Simulation summary

When SrSn5Te6 (C2/m) is calculated with PET-OMat-S (machine-learned potential), the polycrystalline shear modulus in the Voigt-Reuss-Hill approximation is 18.82 GPa, the Hill Young's modulus E_H is 48.15 GPa, the VRH Poisson's ratio is 0.279, the longitudinal acoustic velocity (polycrystalline average) is 3.231 km s⁻¹, the polycrystalline transverse sound velocity is 1.789 km s⁻¹ and the Debye temperature Θ_D from the average sound velocity is 183.1 K.